According to r²SCAN+rVV10, cation-codoped polar orthorhombic HfO2 containing Al (6.25% of cation sites) and Nb (6.25% of cation sites) ((001) film, in-plane biaxial strain 0%, a single quasi-random Hf28Al2Nb2O64 configuration) (remark: not checked against measurements) has an average low-frequency dielectric constant at constant strain of 22.2, a through-thickness static dielectric constant at fixed strain of 23.5, a direction-averaged optical permittivity of 4.77, a static k value along the long a-axis at fixed strain of 18.9, a constant-strain static dielectric constant, b-axis component of 24.1 and a static dielectric constant parallel to the polarization axis c at constant strain of 23.5. At the r²SCAN+rVV10 level, scandium-doped Hf0.5Zr0.5O2 in the polar Pca2_1 phase, Sc on 6.25% of cation sites with compensating V_O on 1.56% of O sites ((111) film, in-plane biaxial strain +2%, a single quasi-random Hf15Zr15Sc2O63 configuration) (remark: not checked against measurements) shows an average low-frequency dielectric constant at constant strain of 25.7, a through-thickness static dielectric constant at fixed strain of 24.1, a direction-averaged optical permittivity of 4.84, a static k value along the long a-axis at fixed strain of 21.1, a constant-strain static dielectric constant, b-axis component of 26.9 and a static dielectric constant parallel to the polarization axis c at constant strain of 29.1. At the PBEsol level, rutile TiO2 ((001) film clamped to the lattice of MoO2, space group I-4, the ideal rutile cell's axes a ≤ b, single domain at 0 K and fixed strain) (remark: the same calculation in r2SCAN+rVV10 missed its lab check; undoped rutile TiO2 comes out much too soft) shows an isotropic average of the static dielectric tensor of 61.0, a total (electronic + ionic) out-of-plane dielectric constant of 92.0, a static dielectric constant along a of 45.5, a static relative permittivity along the b axis of 45.5 and a static relative permittivity along the c axis of 92.0. According to r²SCAN+rVV10 with PBEsol's Born charges and ε∞, rutile TiO2 with 1 Y for Ti and 1 Sb for Ti in 8 formula units (lowest arrangement found, stress-free, space group C2/m, the ideal rutile cell's axes a ≤ b, single domain at 0 K and fixed strain) (remark: this method missed its lab check; functionals disagree on whether it's polar; undoped rutile TiO2 comes out much too soft) has an isotropic average of the static dielectric tensor of 105, a static dielectric constant along a of 83.4, a static relative permittivity along the b axis of 83.4 and a static relative permittivity along the c axis of 147. At the r²SCAN+rVV10 level, tetragonal (P42/nmc) ZrO2:Ga with Ga at a cation-site fraction of 6.25% and compensating V_O at an O-site fraction of 1.56% (epitaxially strained to the (111) plane of the polar phase at 0% biaxial strain, in its own lowest-energy orientation, single Zr30Ga2O63 SQS) (remark: this method missed its lab check) shows an average low-frequency dielectric constant at constant strain of 42.6, a static ε^S_33 in the film frame, fourfold axis at ~55° to the film normal of 40.8, a minimum principal value of the static relative permittivity tensor at fixed strain of 19.1, a middle principal static relative permittivity at fixed strain of 52.6 and a largest principal static ε_r at constant strain of 56.1. According to PBEsol, polar orthorhombic (Pca21) Hf0.5Zr0.5O2 with Y on 6.25% of the cation sites and compensating vacancies on 1.56% of the O sites ((001) film at 0% biaxial strain, one quasi-random Hf15Zr15Y2O63 cell) (remark: not checked against measurements) has an average low-frequency dielectric constant at constant strain of 24.1, a through-thickness static dielectric constant at fixed strain of 25.5, a direction-averaged optical permittivity of 5.24, a static k value along the long a-axis at fixed strain of 21.0, a constant-strain static dielectric constant, b-axis component of 25.9 and a static dielectric constant parallel to the polarization axis c at constant strain of 25.5. According to PBEsol, tetragonal (P42/nmc) ZrO2 with Gd on 6.25% of the cation sites and compensating vacancies on 1.56% of the O sites (clamped to the polar phase's (111) plane at -3% biaxial strain, in its own lowest orientation, one quasi-random Zr30Gd2O63 cell) (remark: the same calculation in r2SCAN+rVV10 missed its lab check; the tetragonal cell is distorted, and is tetragonal only on average) has an average low-frequency dielectric constant at constant strain of 26.0, a static ε^S_33 in the film frame, fourfold axis at ~55° to the film normal of 21.8, a minimum principal value of the static relative permittivity tensor at fixed strain of 18.8, a middle principal static relative permittivity at fixed strain of 23.8 and a largest principal static ε_r at constant strain of 35.5. According to PBEsol, t-phase HfO2 (space group P42/nmc) with 6.25 cation% Sn (fully relaxed, single Hf30Sn2O64 SQS) (remark: the same calculation in r2SCAN+rVV10 missed its lab check; linear only in small fields; functionals disagree widely) has an average low-frequency dielectric constant at constant strain of 89.6, a minimum principal value of the static relative permittivity tensor at fixed strain of 18.9, a middle principal static relative permittivity at fixed strain of 75.8 and a largest principal static ε_r at constant strain of 174.3.